amorphous In-Ga-O with In:Ga = 3:1, 54 In atoms, quenched sample no. 7, free of defects by r²SCAN (remark: not checked against measurements; a learned potential made the glass) => standard deviation of the initial-state In 1s core-level shift across atoms 0.24 eV, lowest initial-state In 1s BE shift relative to the site average -0.58 eV, max. initial-state In 1s BE shift (vs. the mean of these In atoms) 0.40 eV